First-principles data

- the reaction acac* + O* → CH3C(O)CHC(CH2)O* + OH* on Ru(0001), acac: acetylacetonate: rev-vdW-DF2 (remark: this method missed its lab check) transition-state energy relative to the separately adsorbed reactants 1.30 eV
- conversion of adsorbed MoOCl3 and adsorbed silicon into adsorbed MoOCl2 and adsorbed SiCl on Mo(110): RPBE//rev-vdW-DF2 transition-state energy relative to the separately adsorbed reactants 1.07 eV